First-principles data

crystal & symmetry & system & functional & remark & result \\
\hline
wurtzite GaN & P63mc & Cu on Ga's site, charge -1, spin 1/2, about Cs symmetry, nucleus: Ga with 4 N at 1.90 to 1.96 Å, 3.17 Å from the atom with the most spin, mean of 2 alike & r2SCAN on HSE06 geometries & the isotropic part lacks core polarization; in a test radical the isotropic part was over 25% off the all-electron value & isotropic hf interaction constant a of ⁶⁹Ga -9.13 MHz; ⁶⁹Ga anisotropic hyperfine parameter b (A∥ = a + 2b) 0.51 MHz \\
conversion of aqueous [Zn(C$_3$H$_4$N$_2$)(H$_2$O)$_5$]²⁺ to [Zn(C$_3$H$_4$N$_2$)(OH)(H$_2$O)$_3$]⁺ and H⁺ accompanied by loss of one H$_2$O & - & ligand, in any protonation state: pyrazole & ωB97M-V/C-PCM//B3LYP-D4 with no outer waters and a literature proton hydration energy & the same calculation in ωB97M-V/SMD missed its lab check & pK_a at 25 °C 6.8 \\
interstitial H in amorphous InGaZnO4 of low density (5.24 g/cm³) & - & mean over sites & r²SCAN & a learned potential made the glass; not checked against measurements; some of its traps are shallow in r2SCAN, and may ionise in a larger cell & E(OH beside 2 trapped e⁻) − E(hydride) at charge -1 -0.59 eV \\
SnO$_2$ (tetragonal, P42/mnm) with 2.08% F occupancy of the O site (1.1×10²¹ cm⁻³) & - & periodic array of neutral dopants, at the undoped r2SCAN lattice, no spin-orbit coupling & HSE06 on r2SCAN geometries & this method missed its lab check & optical effective mass along the c axis (undoped host, rigid bands, same electron concentration) 0.338 m0; basal-plane (⊥ c) electron conductivity mass of the pristine host under equivalent rigid-band n-type doping 0.416 m0 \\
wurtzite ZnO & P63mc & Cu on Zn's site next to interstitial H, charge +1, spin 1/2, about Cs symmetry, nucleus: Zn with 4 O at 1.96 to 2.02 Å, 3.04 Å from the atom with the most spin, mean of 2 alike & PBEsol on HSE06 geometries & - & zinc-67 nuclear quadrupole coupling constant (NQCC) 7.12 MHz; spin density integrated over the atom's Voronoi cell 0.004 electrons \\
splitting of Ga(OH)$_2$(H$_2$O)-OGa(OH)$_2$(H$_2$O) (model cluster for Ga$_2$O$_3$) at its Ga–O bond by the HF$_2$⁻ anion together with the NH$_4$⁺ cation in aqueous medium & - & 3 further explicit waters, etchant at 1 mol/L, its parts already together, a path on which the metal first binds the new group & PBE0-D3(BJ)/SMD//B3LYP-D4 & this method missed its lab check; the metal has fewer neighbors than in many solids, so may react far more easily than its film; the metal may hold too few waters; ωB97M-V's barriers on metals are below measured ones; forms with a further bridge, which can be much lower, were left out & free energy of activation ΔG$_{act}$ (25 °C, max. rise from reactants or any prior minimum) 30.8 kJ mol⁻¹; log10 of the pseudo-first-order Eyring rate constant per bond in s⁻¹ at 25 °C and 1 mol/L preassociated etchant 7.4 \\
Si(001)-(2×1) with no spectator adsorbates around the reaction site & - & reaction SiH2CH3* → SiH2* + CH3* (decomposition of an adsorbed fragment; the group's CH3 moves to a surface Si atom that is bonded to its site, and its Si atom bonds to a surface Si atom that is bonded to its site) at neighbouring atoms of two dimers in one row (Si-SiH2CH3 and Si-H), 2.36 nm² cell & r2SCAN+rVV10 & a bare dimer is flat rather than buckled in some state & ΔZPE‡ -0.02 eV; ZPE correction to the reaction energy -0.01 eV \\
gaseous PdI & - & name: palladium monoiodide & binary-encounter-Bethe (BEB) theory on Hartree-Fock orbitals with an ωB97M-V threshold & not checked against measurements; its ionization threshold is unsure; Hartree-Fock's electronic state may differ from DFT's & total electron-impact ionization cross section at the peak 11.4 Å²; electron energy at which the ionization cross section peaks 58 eV \\
amorphous SiO2 with 4.1 OH per nm² & - & Mo atom (in a molecule with no bond to the surface; bonded to 12 C) of intact adsorbed Mo(C6H6)2, coverage 0.69 per nm² & HSE06 ΔSCF on r2SCAN+rVV10 geometries & its lab check passed, but had no case like this; one small patch, and a learned potential made the glass; the surface is metastable, as it has a lower form; its calibration, in a metal, may not carry over; less sure for a transition metal in a compound & E$_B$(Mo 3d5/2) (adsorbate-free surface E$_{vac}$ = 0, calibrated to one experimental line) 232.72 eV \\
the aqueous cleavage of the B-N bond of B(OH)2-NHBH2 (a cluster model of boron nitride) by water & - & 3 further explicit waters, in pure water, associative path & ωB97M-V/C-PCM//B3LYP-D4 & this method missed its lab check; a lower path may exist & free energy of activation ΔG$_{act}$ (25 °C, max. rise from reactants or any prior minimum) 122.8 kJ mol⁻¹; log₁₀(k$_{TST}$/s⁻¹) per bond (pure H₂O, 25 °C) -8.7 \\
Ir & Fm-3m & He migration by the interstitial mechanism & RPBE + harmonic transition-state theory on rescaled r2SCAN geometries and vibrations & not checked against measurements; most of the impurity would be trapped at vacancies, so a measured diffusivity would be lower & log10 of the diffusion coefficient in m²/s at 100 °C -9.2; log10 of the diffusion coefficient in m²/s at 400 °C -8.4; log10 of the diffusion coefficient in m²/s at 800 °C -8.1; Arrhenius activation energy E$_a$ of diffusion at 400 °C 0.11 eV; common logarithm of the diffusion frequency factor D₀ in m²/s at 400 °C -7.6 \\
rocksalt MgO/CaO (110) superlattice & - & 1 and 1 cation planes in turn, stress-free, space group P4/mmm, pseudocubic axes a ≤ b, single domain at 0 K and fixed strain & LDA & not checked against measurements; r2SCAN+rVV10 misses the rise in permittivity seen in real (Be,Mg)O films & finite-field dielectric constant along the stacking direction between ±1 MV/cm 29.0; induced polarization P$_{ind}$ (1 MV/cm, E ⊥ layers) 2.48 μC/cm²; energy-storage density W at E = 1 MV/cm (E ⊥ layers) 1.24 J/cm³ \\
the reaction Rh(acac)(CO)2* → Rh(CH3C(O)CHC(CH2)O)(CO)2* + H* on Rh(111) precovered with 23.5 B per nm² & - & 1.57 nm² cell, acac: acetylacetonate & harmonic transition-state theory on RPBE//rev-vdW-DF2 & the layer has a lower arrangement that the search missed; the barrier may be too high, as the path starts above the reactants' lowest state; the surface itself rearranges; the search may have missed a lower arrangement of the layer; may be too fast, as any rise to the separated fragments isn't counted & log10 of the reaction probability per incident gas molecule at 300 °C -17.6 \\
pristine Pt(111) & - & one impact of a neutral 6.8 eV Xe atom, incident at 30° from the normal, on a line that passes 1.91 Å from Pt at the top and 0.58 Å from Pt at the top, slab at 0 K & r2SCAN molecular dynamics & not checked against measurements; one trajectory, not a mean & substrate broken-bond count (final state) 0.00 \\
the gas-phase dissociative ionization e⁻ + Ge(OH)(OtBu) → Ge(OtBu) + OH⁺ + 2 e⁻ & - & - & ωB97M-V//ωB97X-D3(BJ) & not checked against measurements & thermochemical threshold E$_{th}$(0 K) 17.48 eV \\
clean TiN(100) & - & C atom (bonded to 2 C and S) of intact adsorbed PhSH, coverage 0.86 per nm² & r2SCAN ΔSCF on r2SCAN+rVV10 geometries & not checked against measurements & core-level C 1s binding-energy shift (relative to C bonded to 2 C and S in gaseous PhSH, after adding the adsorbate-free surface's work function) -2.72 eV; initial-state part of the C 1s shift (relative to C bonded to 2 C and S in gaseous PhSH, after adding the adsorbate-free surface's work function) 0.51 eV; final-state (screening) part of the C 1s shift (relative to C bonded to 2 C and S in gaseous PhSH, after adding the adsorbate-free surface's work function) -3.23 eV \\
gas-phase reaction [Lu(NMe2)3]2 → 2 Lu(NMe2)3 & - & - & PBE0-D3(BJ) & not checked against measurements & ΔH$_{diss}$(298 K) 271.6 kJ mol⁻¹; ΔS(298 K, 1 bar) for the reaction 198 J/(mol K) \\
N on O's site in amorphous In-Ga-Zn oxide (In:Ga:Zn = 2:1:1) & - & at an O site originally bonded to In at 2.10 Å, In at 2.17 Å, In at 2.19 Å, In at 2.38 Å & r²SCAN & a learned potential made the glass; not checked against measurements, and a related check on crystals missed; one site in one model & incorporation energy of ½N$_2$ into the O vacancy (initial charge 0, final charge -1, Fermi energy at the CBM, negative if exothermic) 0.00 eV; incorporation energy of ½N$_2$ into the O vacancy (initial charge +2, final charge -1, Fermi energy at the CBM, negative if exothermic) -0.07 eV \\
Σ19 (331)[1-10] symmetric tilt grain boundary in L12 Al3Sc & - & - & RPBE & not checked against measurements & work of separation per unit area 1.65 J m-2 \\
monoclinic hafnia & P2$_1$/c, No. 14 & Ti interstitial defect & HSE06 & a lower state may be missing; this method missed its lab check on levels & full width at half maximum of the emission band at 300 K for hole capture at charge +2 0.63 eV \\
two-atom system of uncharged Te and Os in free space & - & lowest electronic state found, classical scattering by the repulsive part of the potential, by centre-of-mass energy & scalar-relativistic r2SCAN & not checked against measurements & momentum-transfer cross section at 100 eV 5.69 Å²; momentum-transfer cross section at 300 eV 3.75 Å²; momentum-transfer cross section at 1000 eV 2.16 Å²; momentum-transfer cross section at 3000 eV 1.22 Å² \\
the aqueous equilibrium [Hf(H3SiO4)(OH)3(H2O)2] ⇌ [Hf(H3SiO4)(OH)4(H2O)]⁻ + H⁺ & - & ligand, in any protonation state: silicate & ωB97M-V/SMD//B3LYP-D4 with 12 explicit outer waters plus a DLPNO-CCSD(T) correction found without them & the same calculation in ωB97M-V/SMD missed its lab check; the method's mean absolute error on like measurements is 1.9 log units & pK_a at 25 °C 5.8 \\
the reaction SiHI* → SiI* + H* on Si-terminated TaSi2(10-12) & - & - & rev-vdW-DF2 & this method missed its lab check & forward barrier E$_a$,fwd, referenced to the adsorbed reactant 0.02 eV \\
wurtzite AlN with Be on 8.33% of the cation sites and O on 8.33% of the anion sites & - & stress-free, one quasi-random Al44Be4N44O4 cell & r2SCAN+rVV10 & - & mean BEC of O perpendicular to c -2.16 e; mean Born effective charge of oxygen parallel to the c axis -2.43 e \\